Crystal & Symmetry & Theory & Result \\
\hline
ScAuMgO₃ & R-3m, No. 166 & HSE06 & calculated smallest valence-to-conduction band separation at the same k-point 3.10 eV; calculated band gap with SOC 2.84 eV \\
Th₃AsN₃ & P4₂/mnm, No. 136 & r2SCANh & formation energy per atom -1.9 eV per atom \\
NaSr₂SO₉SeH & P3₁21, No. 152 & HSE06 & calculated smallest valence-to-conduction band separation at the same k-point 5.47 eV \\
La₃O & I4/mmm, No. 139 & r2SCAN & V/N 28 Å³ per atom \\